formula & symmetry & system & method & remark & result \\
\hline
nitrogen vacancy near the interface of (0001)-oriented GaN with Al2SiO5 & - & 6.1-Å depth in GaN relative to interface 2, (000-1) (N-polar) GaN face adjoining Al2SiO5, bonded to 4 Ga atoms & HISS & one site in one model; the same calculation in HSE06 missed its lab check & effective correlation energy U (negative for negative-U behavior), charge state +1 2.88 eV; effective correlation energy U (negative for negative-U behavior), charge state 0 -0.37 eV \\
a-SiO2 with 4.1 surface OH sites per nm² & - & etch step (*O)Si(OH)3 + H2O(g) + NH3(g) → *OH + NH3(g) + Si(OH)4(g) (H2O breaking the last Si-O back bond, with NH3 as the proton's relay; once the site has reacted with 2 H2O), Si center with Si-O distances of 1.60, 1.61, 1.63 and 1.64 Å before reaction, 1.63 Å bond cleaved, 1.45 nm² simulation cell & transition-state theory on RPBE//r2SCAN+rVV10 & r2SCAN+rVV10 missed its lab check on barriers; a higher saddle may lie on the way; one patch of a glass that a learned potential made; one site of one small amorphous model; the reference surface relaxed to a lower form; the surface is metastable, as it has a lower form & log10(k/s⁻¹) for barrier crossing from the adsorbed state at 25 °C -10.3; log10(k/s⁻¹) for barrier crossing from the adsorbed state at 250 °C -0.7; log10(k/s⁻¹) for barrier crossing from the adsorbed state at 600 °C 4.4 \\
TaC–monoclinic HfO2–TaC junction with all three layers (001)-oriented & - & Ta atom (bonded to 5 C at 2.15 to 2.29 Å; 2.4 Å from the defect's centre; 4.4 Å into the electrode from the electrode's outer plane) at a C vacancy (4.4 Å into the electrode from the electrode's outer plane) in a stack & r2SCAN ΔSCF & atoms' shifts narrowly missed their lab check; one small model of the interface; the stack has a lower, rebuilt form & ΔE_B(Ta 4f) relative to the same atom in the defect-free system -0.23 eV \\
gas-phase protolysis of nickel acetylacetonate, Ni(acac)2, by HI to give Ni(acac)I + Hacac (enol) & - & Hacac: acetylacetone (enol), acac: acetylacetonate & ωB97X-D3(BJ) (ωB97X-V for some structures) & a ground state's spin is unsure & standard entropy of activation at 298 K (p° = 1 bar) on the triplet surface with respect to infinitely separated reactants -137.8 J/(mol K); ZPE correction to ΔH‡ (triplet surface, relative to separated reactants) -0.9 kJ/mol \\
beta-gallium(III) oxide & C2/m, monoclinic & complex of silicon substituting for gallium and zinc substituting for gallium (Si_{Ga}–Zn_{Ga}), charge +1, spin 1/2, on the Ga site with 4 O at a mean 1.84 Å and the Ga site with 4 O at a mean 1.84 Å, about C1 symmetry, nucleus: O with 3 Ga at 1.87 to 2.01 Å, 2.4 Å from the atom with the most spin & HSE06 hybrid DFT & - & Fermi contact hyperfine coupling a_iso of ¹⁷O -51.1 MHz; anisotropic ¹⁷O hyperfine coupling constant b (A∥ = a + 2b) -37.4 MHz; eQV_zz/h at the ¹⁷O nucleus 1.52 MHz; η_Q 0.01; integrated spin magnetization in the atom's Voronoi volume 0.220 electrons; site-projected net spin of s character (PAW sphere) 0.008 electrons \\
Zn2SiO4 glass & - & reaction Zn-O + H2 → Zn-H + H-O of one molecule with one Zn-O bond, for one 1.94 Å bond chosen as representative, with 4 O around the Zn under attack and 1 Si plus 2 Zn around the leaving O, at 101° and 134° to the bond & r2SCAN+rVV10 & barely checked against measurements; a learned potential made the glass; other bonds change too; probably about 0.2 eV too low, to judge by coupled cluster on molecules; the search is unsure in glasses with a metal; reducing the cations instead may be far more favourable & ΔE‡ (relative to the separated gas molecule and glass) 1.75 eV; reaction barrier measured from the molecule's most stable state beside the bond 1.35 eV \\
reactant complex of the gas-phase ligand exchange Ir(hfac)(CO)2 + BH3 → IrH(CO)2 + BH2OC(CF3)(CHC(CF3)(O)) & - & singlet; hfac: hexafluoroacetylacetonate & ωB97X-D3(BJ) & - & S − S(separated reactants) at 298 K and 1 bar -137.9 J/(mol K); r_Ir–B (extra reactant–reactant bond) 2.37 angstrom; Ir–B Mayer BO (additional inter-reactant bond) 0.44; net Hirshfeld charge on the first reactant moiety 0.32 e \\
aqueous conversion of [Mo(C2H4NO2)(H2O)4]²⁺ (octahedral, quartet, ligand bound by 1 amine N and 1 carboxyl O) to [Mo(C2H5NO2)(OH)(H2O)4]²⁺ (octahedral, quartet, ligand bound by 1 carboxyl O, protonated at amine N) & - & balanced by liquid water; ligand, in any protonation state: glycinate & ωB97M-V/SMD//B3LYP-D4 with no outer waters & not checked against measurements & standard free energy change ΔG° at 25 °C 15.1 kJ/mol \\
a free-standing (010) film of 6 cation layers cut from non-polar orthorhombic (Pbcn) HfO2 & - & indexed on a 4.9 × 5.7 × 5.2 Å cell, with 1 H2O taken up on each face per 25 Å² cell & r2SCAN+rVV10 & the same calculation in HSE06 missed its lab check; it may have no barrier to the lower form; sensitive to the arrangement of H; only metastable; the k-mesh can miss a band edge & E_vac − E_VBM(bulk) averaged over both surfaces 7.26 eV \\
hydroxylated hexagonal La2O3(0001), with 10.0 OH per nm² & - & Xe atom (no bond to the surface) of reacted XeF2 (split into Xe (with no bond to the surface) and 2 × F (on La)), coverage 0.83 per nm² & PBEsol ΔSCF on r2SCAN+rVV10 geometries & not checked against measurements; one of several forms of this termination; the surface is metastable, as it has a lower form; other products may be lower; a little less sure, as it converged slowly & XPS chemical shift of Xe 3d5/2 vs. Xe bonded to 2 F in XeF2(g) -4.86 eV \\
4H-silicon carbide & - & complex of beryllium substituting for silicon and an interstitial oxygen atom (Be_{Si}–O_{i}), 4H, Si(k) site, q = -1, S = 1/2, approx. Cs symmetry & r2SCAN on HSE06 geometries & - & combined contribution of all beryllium atoms to the net spin magnetisation 0.00 electrons; combined contribution of all carbon atoms to the net spin magnetisation 0.85 electrons; combined contribution of all oxygen atoms to the net spin magnetisation 0.08 electrons; combined contribution of all silicon atoms to the net spin magnetisation 0.07 electrons \\
m-zirconium dioxide & - & rhodium substituting for zirconium (Rh_{Zr}), charge -2, spin 1/2, about C1 symmetry, nucleus: O with 2 Zr at 2.00 to 2.11 Å and 1 Rh at 2.15 Å, 2.15 Å from the atom with the most spin & HSE06 hybrid DFT & this charge is never the stable one & Fermi contact hyperfine coupling a_iso of ¹⁷O -24.8 MHz; anisotropic ¹⁷O hyperfine coupling constant b (A∥ = a + 2b) -2.59 MHz; eQV_zz/h at the ¹⁷O nucleus -2.95 MHz; η_Q 0.24; integrated spin magnetization in the atom's Voronoi volume 0.017 electrons; site-projected net spin of s character (PAW sphere) 0.003 electrons \\
F-43m ZnTe host with sodium incorporated at 3.12% of the zinc lattice positions (5.6×10²⁰ cm⁻³) & - & neutral dopants in a periodic supercell, lattice constants fixed at the undoped r2SCAN+rVV10 values, without SOC & TASK on r2SCAN geometries & not checked against measurements & depth of E_F below the valence-band edge for rigid undoped-host bands with the same hole count 0.164 eV; N(E_F) of the undoped host with rigid bands at the same hole concentration 5.1e+21 per eV per cm³ \\
wurtzite gallium(III) nitride & - & complex of cadmium substituting for gallium and a native gallium interstitial (Cd_{Ga}–Ga_{i}), charge +1, spin 1/2, about Cs symmetry, nucleus: N with 4 Ga at 1.94 to 1.95 Å, 4.88 Å from the atom with the most spin & DD-PBE0 on HSE06 geometries & this charge is never the stable one; the sign means little, as η is near 1 & C_Q(¹⁴N) 0.19 MHz \\
clean cubic TaN(100) in a distorted geometry & - & surface N atom (bonded to 4 Ta, and to Zr of the adsorbate; 0.2 Å above the adsorbate-free surface's top heavy atom) beside intact adsorbed Zr(NEtMe)4, adsorbed at an areal density of 0.65/nm² & RPBE ΔSCF on r2SCAN+rVV10 geometries & its lab check passed, but had no case like this; the thin slab distorts; the surface is metastable, as it has a lower form; the slab is probably too thin, so it may be 0.4 eV off & N 1s BE (vs. E_F, one-point calibration to experiment) 397.77 eV; N 1s chemical shift referenced to the substrate's own N 1s line -0.68 eV \\
ordered Mg0.75Cd0.25Te & P-43m, cubic & niobium substituting for cadmium (Nb_{Cd}), ordered alloy & r2SCAN+rVV10 with HSE06 band edges & - & zero-phonon line for hole capture in charge state 0 1.95 eV; Franck-Condon shift d_FC for capture of a hole by a center of charge 0 0.31 eV; avg. phonon energy (h⁺ capture at q = 0) 22 meV; lower bound on the electron–phonon coupling strength (Huang–Rhys S) for hole capture at defect charge 0 14.1; classical nonradiative hole-trapping barrier (defect charge 0 before capture) 2.14 eV; emission FWHM at 300 K for hole capture in charge state 0 0.31 eV \\